First-principles data

formula, space group, system, theory, remark, activation energy of diffusion at a fixed vacancy concentration [eV]
RhSi, Pnma, "La migration by the vacancy mechanism, on Si's site, paired with a vacancy of Si, axes b < a < c", r2SCAN, this method missed its lab check; may not be converged with the cell's size, 0.07
hexagonal palladium silicide, P-62m, "Mo diffusing by the vacancy mechanism, occupying the Pd lattice site, associated with a missing Pd atom", optB86b-vdW on r2SCAN geometries, the same calculation in r2SCAN missed its lab check, 1.26
orthorhombic dimolybdenum carbide, Pbcn, "Pt diffusing by the vacancy mechanism, substituting for Mo, with an Mo vacancy partner, cell setting a < c < b", RPBE on r2SCAN geometries, the same calculation in r2SCAN missed its lab check, 2.26
cubic ruthenium monosilicide, Pm-3m, "Mo diffusing by the vacancy mechanism, occupying the Si lattice site, associated with a missing Si atom", optB86b-vdW on r2SCAN geometries, the same calculation in r2SCAN missed its lab check; an upper bound, 2.66
hexagonal hafnium diboride, P6/mmm, "Mo diffusing by the vacancy mechanism, occupying the Hf lattice site, associated with a missing Hf atom", PBEsol on r2SCAN geometries, the same calculation in r2SCAN missed its lab check; may not be converged with the cell's size; a lower path may be missing, 6.34
TiSi, Pnma, "Sn migration by the vacancy mechanism, on Si's site, paired with a vacancy of Si, axes b < c < a", r2SCAN, this method missed its lab check, 3.04
Mo3Al, Pm-3n, "Sn migration by the vacancy mechanism, on Mo's site, paired with a vacancy of Mo", PBEsol on r2SCAN geometries, the same calculation in r2SCAN missed its lab check; an upper bound, 2.46
WC, P-6m2, "Pt migration by the vacancy mechanism, on W's site, paired with a vacancy of W", PBEsol on r2SCAN geometries, the same calculation in r2SCAN missed its lab check, 3.27
orthorhombic molybdenum mononitride, Pnma, "vanadium diffusing by the vacancy mechanism, on the Mo site, paired with a V_Mo, axes b < c < a", PBEsol on r2SCAN geometries, "the same calculation in r2SCAN missed its lab check; the perfect host can distort, which makes this less sure", 2.66
trigonal Al3Ni2, P-3m1, "Ga diffusing by the vacancy mechanism, occupying the Al lattice site, associated with a missing Al atom", r2SCAN, this method missed its lab check; an upper bound, 0.73
hexagonal AlNTi2, P63/mmc, "Y diffusing by the vacancy mechanism, occupying the Al lattice site, associated with a missing Al atom", r2SCAN, this method missed its lab check; an upper bound, 0.41
ZrB2, P6/mmm, "Ca migration by the vacancy mechanism, on Zr's site, paired with a vacancy of Zr", PBEsol on r2SCAN geometries, the same calculation in r2SCAN missed its lab check; may not be converged with the cell's size, 6.10
tetragonal tungsten disilicide, I4/mmm, "Ir diffusing by the vacancy mechanism, occupying the W lattice site, associated with a missing W atom", PBEsol on r2SCAN geometries, the same calculation in r2SCAN missed its lab check; may not be converged with the cell's size; an upper bound, 6.34
cubic AlIr, Pm-3m, "Hf diffusing by the vacancy mechanism, occupying the Al lattice site, associated with a missing Al atom", RPBE on r2SCAN geometries, the same calculation in r2SCAN missed its lab check, 3.07
hexagonal niobium disilicide, P6222, "Au diffusing by the vacancy mechanism, occupying the Si lattice site, associated with a missing Si atom", RPBE on r2SCAN geometries, the same calculation in r2SCAN missed its lab check, 0.61
HfN, Fm-3m, "Bi migration by the vacancy mechanism, on Hf's site, paired with a vacancy of Hf", PBEsol on r2SCAN geometries, the same calculation in r2SCAN missed its lab check, 4.51
trigonal ditantalum nitride, P-31m, "Hf diffusing by the vacancy mechanism, occupying the Ta lattice site, associated with a missing Ta atom", PBEsol on r2SCAN geometries, the same calculation in r2SCAN missed its lab check, 3.67
cubic nickel monoaluminide, Pm-3m, "La diffusing by the vacancy mechanism, occupying the Ni lattice site, associated with a missing Ni atom", PBEsol on r2SCAN geometries, the same calculation in r2SCAN missed its lab check; may not be converged with the cell's size, 1.32
hexagonal AlCTi2, P63/mmc, "Ge diffusing by the vacancy mechanism, occupying the Al lattice site, associated with a missing Al atom", PBEsol on r2SCAN geometries, the same calculation in r2SCAN missed its lab check, 0.78
hexagonal molybdenum phosphide, P-6m2, "Cd diffusing by the vacancy mechanism, occupying the Mo lattice site, associated with a missing Mo atom", optB86b-vdW on r2SCAN geometries, the same calculation in r2SCAN missed its lab check; a structure wasn't relaxed in its final electronic state; a saddle isn't fully relaxed, 3.63
cubic hafnium carbide, Fm-3m, "Y diffusing by the vacancy mechanism, occupying the Hf lattice site, associated with a missing Hf atom", PBEsol on r2SCAN geometries, the same calculation in r2SCAN missed its lab check; a lower path may be missing, 4.38
cubic AlSc, Pm-3m, "Mn diffusing by the vacancy mechanism, occupying the Sc lattice site, associated with a missing Sc atom", r2SCAN, "this method missed its lab check; the whole cell distorts, so it may depend on the cell's size; an upper bound", 1.57
OsAl, Pm-3m, "Mn migration by the vacancy mechanism, on Os's site, paired with a vacancy of Os", PBEsol on r2SCAN geometries, the same calculation in r2SCAN missed its lab check; an upper bound, 2.94
hexagonal tantalum nitride, P-62m, "Na diffusing by the vacancy mechanism, occupying the Ta lattice site, associated with a missing Ta atom", RPBE on r2SCAN geometries, the same calculation in r2SCAN missed its lab check; may not be converged with the cell's size, 4.23